Computed values

| Compound | Symmetry | Theory | Result |
|---|---|---|---|
| RbTlFeCrVO5(PO4) | C2/m | r²SCAN | bulk modulus 42 GPa |
| AuPdZrYBa | Cmcm, #63 | r²SCAN | volume 31 Å³/atom |